Sc(CH3)Br2 adsorbate on the Al/Sc-terminated Al3Sc(111) facet; rev-vdW-DF2; shortest Sc–Al bond length between adsorbate and surface: 2.82 Å; shortest Sc_ads–Sc_surf distance: 3.51 Å; shortest Br–Sc bond length between adsorbate and surface: 2.77 Å; shortest C–Sc bond length between adsorbate and surface: 2.52 Å; scandium–bromine bond length in the adsorbate: 2.66 Å; scandium–carbon bond length in the adsorbate: 2.27 Å